DFT results

* polar o-HfO2 with 6.25% of the cations replaced by Ba and 3.12% of the O sites left vacant as compensation, lattice-matched to the polar phase's (111) plane under +2% biaxial strain, own minimum-energy orientation, cation disorder from a single Hf30Ba2O62 SQS: DFT (PBEsol) (remark: not checked against measurements) smallest of the three pseudocubic lattice parameters 5.064 Å, intermediate axis length of the pseudocubic unit cell 5.141 Å, largest of the three pseudocubic cell lengths 5.268 Å
* WSi2 in I4/mmm, interstitial Re (Re_i) diffusion: PBEsol on r2SCAN geometries (remark: not checked against measurements; may not be converged with the cell's size) formation energy of the highest transition state for Re migration, referenced to bulk Re 9.56 eV
* InN:O (P6₃mc) with [O] = 8.9×10²⁰ cm⁻³ (2.78% of N sites), neutral dopants in a periodic supercell, undoped r2SCAN lattice parameters, without SOC: HSE06 on r2SCAN geometries (remark: this method missed its lab check) c-axis optical effective mass of the undoped host at the same electron density in the rigid-band approximation 0.361 m_e, optical effective mass perpendicular to the c axis (undoped host, rigid bands, same electron concentration) 0.396 m_e
* indium gallium oxide (amorphous, 3 In per 1 Ga), O atom (bonded to 3 In and 1 Ga; 3.68 Å from the defect) at interstitial H (charge +1; as a hydroxyl; nearest metals In at 2.5 Å, In at 2.7 Å, In at 2.9 Å, In at 3.2 Å and In at 3.3 Å): r2SCAN meta-GGA (remark: such values missed their lab check; a learned potential made the glass) ¹⁷O C_Q -1.85 MHz, asymmetry parameter of the nuclear quadrupole interaction 0.20
* In-Ga-Zn oxide (amorphous, 2:3:1 metal atomic ratio), Ga atom (bonded to 4 O at 1.82 to 1.94 Å), pristine, quenched model 6: r2SCAN with semicore states (remark: such values missed their lab check; a learned potential made the glass) ⁷¹Ga quadrupole coupling C_Q (eQV_zz/h) 23.3 MHz
* In-Ga-Zn oxide (amorphous, 1:1:4 metal atomic ratio), metal with a share of the trapped electrons at an O vacancy (charge 0): r2SCAN ΔSCF (remark: not checked against measurements; a learned potential made the glass) avg. ΔBE(Zn 2p) (22 Zn sites, vs. mean Zn BE of the defect-free film) 0.16 eV, lowest Zn 2p binding energy shift among 22 Zn sites with respect to the Zn average in the defect-free film -0.19 eV, Zn 2p core-level shift (CLS) from the mean Zn 2p BE of the defect-free film, maximum across the 22 sites that are Zn 0.81 eV, 1σ width of the Zn 2p core-level shift (CLS) distribution for the 22 sites where that species is Zn 0.27 eV
* Q³ α-cristobalite SiO2(101) surface (4.9 SiOH nm⁻²), band of the Ru-C stretch of C bonded to O and Ru (one mode per cell) at the reacting site after the step O-Ru(C5H5)(CO)2* + H2O → O-Ru(OH)(CO)2* + CpH (earlier: RuCpEt(CO)2 binds at O-H and loses Et as C2H6), supercell cross-section 1.6 nm²: rev-vdW-DF2 (remark: such values missed their lab check in r2SCAN+rVV10; the product may have lower forms) harmonic wavenumber 569 cm⁻¹
* indium zinc oxide (amorphous, 1 In per 5 Zn), Zn atom (bonded to 5 O; 2.56 Å from the defect) at interstitial H (charge +1; as a hydroxyl; nearest metals Zn at 2.2 Å, Zn at 2.4 Å, Zn at 2.5 Å, Zn at 2.6 Å and Zn at 3.0 Å): r2SCAN meta-GGA (remark: such values missed their lab check; a learned potential made the glass; includes a lasting rearrangement of the glass) ⁶⁷Zn NQCC (C_Q) 9.1 MHz, asymmetry parameter of the nuclear quadrupole interaction 0.78
* Ca-Ti co-doped wurtzite AlN with 16.7% Ca and 16.7% Ti on the cation sites, (0001) layer under equibiaxial strain of -3%, one Al32Ca8Ti8N48 special quasi-random cell, domain-wall-free polarity inversion through the h-BN-like layered structure: DFT (PBEsol) (remark: the same calculation in r2SCAN+rVV10 missed its lab check; real films switch at far lower fields) intrinsic coercive field for forward switching, from the steepest slope of the energy path 44.6 MV/cm, intrinsic coercive field from the maximum slope of the switching path, backward 45.8 MV/cm
* gold (111) surface, bare before adsorption, with 1.1 × 10¹⁴ F atoms/cm² adsorbed, reaction F(g) → F(surface), 0.87 nm^2 surface supercell: RPBE//r2SCAN+rVV10 (remark: r2SCAN+rVV10 missed its lab check) average reaction energy from zero to this coverage -2.34 eV
* fluorinated m-HfO2(-111) (18.3 F/nm²), one impact of a neutral 50 eV Ne atom, incident along the surface normal, on a trajectory passing 1.14 Å from the F atom 1.0 Å above the top and 1.30 Å from the Hf atom 0.5 Å below the top, substrate at 0 K: r2SCAN molecular dynamics (remark: one trajectory, not a mean) kinetic energy of the atoms remaining in or on the target in the last MD frame (465 fs) 12.50 eV, increase in potential energy at the end of the 465 fs run 15.40 eV, total energy absorbed by the damping that represents the bulk at the final time of 465 fs 22.76 eV
* amorphous InGaZnO4 cooled from the melt at 3 K/ps, O atom (neighbours Ga at 1.83 Å (which has 5 O), In at 2.08 Å (6 O), In at 2.12 Å (5 O)), defect-free, melt-quenched sample 5, broadened by 1 eV, energy scale aligned to the experimental peak of ZnO: LAK with a full core hole on r2SCAN geometries (remark: such values missed their lab check; a learned potential made the glass) oxygen K-edge XAS onset (0.25 Mb cross-section threshold) 531.69 eV, O K-edge XAS centroid (528–548 eV) 538.63 eV, O K-edge XAS peak position (1st of 3 peaks) 533.7 eV, energy of the 2nd of 3 peaks in the O K-edge XANES 537.8 eV, O K-edge XANES peak position (peak 3 of 3) 540.0 eV